Computed values

an isolated O⁰–Se⁰ atom pair (ΔE = E_pair − ΣE_atom, lowest electronic state identified) was studied in scalar-relativistic MP2 (remark: not checked against measurements), where its pair potential V(r) at r = 0.45 Å equals 763.5 eV, its pair potential V(r) at r = 0.5 Å equals 560.4 eV, its pair potential V(r) at r = 0.6 Å equals 321.4 eV, its pair potential V(r) at r = 0.7 Å equals 193.6 eV, its pair potential V(r) at r = 0.8 Å equals 114.1 eV and its pair potential V(r) at r = 0.9 Å equals 64.19 eV.
CH2CN(ads) → CH2(ads) + CN(ads) on mixed-terminated (Co/Si) CoSi(100) was studied in harmonic transition-state theory on rev-vdW-DF2 (remark: this method missed its lab check on barriers), where its log10(kf/s⁻¹) at 200 °C equals 2.8, its log10(kf/s⁻¹) at 300 °C equals 4.5, its log10(kf/s⁻¹) at 400 °C equals 5.7 and its log10 of the backward rate constant in site⁻¹ s⁻¹ at 300 °C and unit coverages equals 7.0.
Within ωB97M-V without VV10//ωB97X-D3(BJ), gaseous HfCp(OMe)2 (name: (cyclopentadienyl)dimethoxohafnium) is found to have a molecular dipole moment of 0.23 D.
interstitial N at the Σ5 (210)[001] symmetric tilt grain boundary in fluorite NiSi2 (one solute atom per 1.30 nm²) was studied in r2SCAN (remark: not checked against measurements; the cut leaves faces that lie above the crystal's plain ones), where its Rice-Wang change in cleavage work per impurity atom (negative when embrittling), impurity at its minimum-energy site on either cleaved surface equals -0.06 eV, its ΔW_sep per unit area with the solute on its preferred fracture surface, at the most stable site equals -0.01 J m-2 and its solute segregation energy to the free surface of NiSi2, interstitial bulk reference, most favourable site on either fracture surface (negative favours segregation) equals -2.76 eV.
Within B3LYP-D4/C-PCM with no outer waters, [Ga(C3H2O4)2(H2O)2]- (solvent: water) (octahedral, singlet, ligand bound by 4 carboxyl O; ligand, in any protonation state: malonate) is found to have a max. harmonic vib. freq. of 3806 cm^-1.
the 2nd Si-N scission intermediate (Si nitride model cluster: Si(NH2)2F-NHSiH3, etchant: H3PO4, solvent: water) (1 further explicit water, etchant at 1 mol/L, associative path; at this point: adduct) was studied in B3LYP-D4/C-PCM, where its d(Si–N) for the bond to the leaving group equals 1.711 Å, its length of the new Si-O bond equals 1.667 Å and its angle subtended at the central atom by the added group and the leaving group equals 122 degrees.
interstitial Cl in amorphous In-Ga-O with an In/Ga atomic ratio of 2/1 (at a site where it rests at charge -1 as a chloride ion, with Cl bonded to Ga at 2.51 Å, Fermi level at the conduction band minimum, against ½Cl2) was studied in HSE06 (relaxed in HSE06) (remark: a learned potential made the glass; not checked against measurements; one site in one model), where its formation energy of the defect in the -1 charge state equals -0.11 eV.
Within CCSD(T)//ωB97X-D3(BJ), gaseous InMe2(NSi2H6) (name: (disilylamido)dimethylindium) (remark: not checked against measurements) is found to have an IE_v of 9.11 eV, an adiabatic ionization energy of 8.33 eV, an EA_ad of 0.87 eV and a negative-ion vertical detachment energy of 1.81 eV.
Within RPBE on rescaled r2SCAN geometries, the defect pair of interstitial hydrogen and off-center fluorine substituting for aluminum in Al in Fm-3m, No. 225 (supercell with 108 lattice sites) (remark: not checked against measurements; takes r2SCAN's k-mesh correction, which is too large for this functional; may include binding to the vacancy beside F; the interaction reaches far, so further shells and periodic images may matter; only an order of magnitude, with no vibrational entropy) is found to have a log₁₀ Keq for the pairing reaction X + Y ⇌ XY at 100 °C (dilute limit, concentrations normalized per host atom) of 5.3 and a log₁₀ Keq for the pairing reaction X + Y ⇌ XY at 400 °C (dilute limit, concentrations normalized per host atom) of 3.1.
gaseous NbO(NH2) (name: amidooxoniobium) was studied in binary-encounter-Bethe (BEB) theory on Hartree-Fock orbitals with an ωB97M-V threshold (remark: not checked against measurements; Hartree-Fock's electronic state may differ from DFT's), where its total cross section for ionization by electron impact at 8 eV equals 0.182 Å², its total cross section for ionization by electron impact at 10 eV equals 0.585 Å², its total cross section for ionization by electron impact at 12 eV equals 1.08 Å², its total cross section for ionization by electron impact at 15 eV equals 2.12 Å², its total cross section for ionization by electron impact at 20 eV equals 3.99 Å² and its total cross section for ionization by electron impact at 30 eV equals 6.41 Å².
Within PBEsol on r2SCAN geometries, an O vacancy (4.2 Å into the monoclinic HfO2(010) from the electrode's outer plane; nearest its centre are O at 2.0 Å, Hf at 2.2 Å and O at 2.2 Å) in a stack of monoclinic HfO2(010) between TiN(001) electrodes (remark: atoms' shifts narrowly missed their lab check; one small model of the interface; the stack has a lower, rebuilt form; atoms move off their sites) is found to have a defect-induced initial-state O 1s binding-energy shift for one atom 2.8 Å from the defect center (lower-valued of 2 site types at that distance) of -0.13 eV, a defect-induced ΔEB(O 1s) (initial state, one atom 2.8 Å from the defect center, higher of 2 distinct values there) of 0.12 eV, an initial-state Hf 4f binding energy shift due to the defect, for a single atom 3.2 Å from the defect centre of 0.21 eV, an initial-state O 1s binding energy shift due to the defect, for a single atom 3.2 Å from the defect centre of 0.19 eV, an initial-state Hf 4f binding energy shift due to the defect, for a single atom 3.3 Å from the defect centre of 0.06 eV and an initial-state O 1s binding energy shift due to the defect, for a single atom 3.3 Å from the defect centre of 0.05 eV.
Within RPBE//rev-vdW-DF2, the splitting of surface-bound Al(N(CH3)2)2(Me-amd) into the adsorbates Al(N(CH3)2)2 and Me-amd on Al3Sc(111) terminated by a mixed Al–Sc layer (Me-amd: N,N'-dimethylacetamidinate) is found to have a barrier height from the adsorbed reactant to the transition state of 0.58 eV and an apparent activation energy relative to the gas-phase reactant of 0.65 eV.